Q: What does r²SCAN give for TaCuSi (P63/mmc)?
A: The elastic constant C33 is 254.2 GPa, the elastic constant C44 is 129.6 GPa, the Poisson's ratio (Hill average) is 0.282, the longitudinal speed of sound in a polycrystal is 5.633 km/s, the transverse speed of sound in a polycrystal is 3.101 km/s and the elastic Debye temperature is 426.1 K.

Q: What does HISS give for body-centered cubic Ar (at 6 GPa)?
A: The calculated smallest direct gap is 11.97 eV.
In the lab, Ar (fcc, Fm-3m) at ambient pressure shows a band gap of 14.19 eV.